{"compound": "rhombohedral RaSrSe2", "space_group": "R-3m", "method": "SOGGA", "lowest optical phonon frequency at Γ (imaginary shown as negative) [cm-1]": 72.68}
{"compound": "trigonal Co3Ag2Ni3", "space_group": "P3m1", "method": "PBEsol", "remark": "without LO-TO splitting", "ω_max(Γ) [cm-1]": 300}
{"compound": "trigonal Co5IrNi3", "space_group": "P31m", "method": "PBEsol", "mean atomic volume [Å³/atom]": 10.9}
{"compound": "RbHI2", "space_group": "I4/mcm", "method": "r2SCAN", "mean atomic volume [Å³/atom]": 38.2}
{"compound": "trigonal HfSn2Se6", "space_group": "P-3m1", "method": "HSE06+D3(BJ)", "mean atomic volume [Å³/atom]": 24.4}
{"compound": "cubic HfNiBi", "space_group": "F-43m", "system": "biaxially strained by -1.5% in the (110) plane", "method": "PBEsol", "mean atomic volume [Å³/atom]": 19.4}
{"compound": "orthorhombic ZrV3B4", "space_group": "Pmm2", "method": "PBEsol", "bulk modulus B [GPa]": 245}
{"compound": "Al3GaN2AsP", "space_group": "Cm", "method": "r2SCAN", "density of electronic states g(E) within roughly 0.4 eV on either side of the Fermi level [states/eV per atom]": 0.129, "maximum phonon frequency at Γ (simulation cell) [cm-1]": 540.8, "excess enthalpy over a mechanical mixture of Cmm2 Al3GaN2As2 and Cmm2 Al3GaN2P2 [meV per atom]": 4.155}
{"compound": "monoclinic MgHg2Be3S6", "space_group": "Cm", "method": "r2SCAN50", "calculated band gap Eg [eV]": 5.12}
{"compound": "CaPt2B2C", "space_group": "I4/mmm", "method": "PBEsol", "ρ(300 K) [micro-ohm cm]": 15.0}
{"compound": "orthorhombic FeB", "space_group": "Cmcm", "system": "+2.25% [100]/[001] shear strain", "method": "HSE06", "remark": "doubtful: the cell isn't fully relaxed", "lowest optical phonon frequency at Γ (imaginary shown as negative) [cm-1]": -398.6}
{"compound": "monoclinic Hf2Pt2S2Te5Se", "space_group": "Cm", "method": "BEEF-vdW", "density of electronic states g(E) within roughly 0.4 eV on either side of the Fermi level [states/eV per atom]": 0.280}
{"compound": "Nb3Ir", "space_group": "Pm-3n", "method": "PBEsol", "bulk modulus B [GPa]": 241}
{"compound": "hexagonal Sr3ZnGa3Si2", "space_group": "P-62m", "method": "TM", "mean atomic volume [Å³/atom]": 22.4}
{"compound": "tetragonal Fe4HfSi3", "space_group": "P4/mmm", "method": "HSE06", "lowest optical phonon frequency at Γ (imaginary shown as negative) [cm-1]": 179.8}
{"compound": "hexagonal Ta5NbN6", "space_group": "P-6", "method": "N12", "remark": "doubtful", "density of electronic states g(E) within roughly 0.4 eV on either side of the Fermi level [states/eV per atom]": 0.109}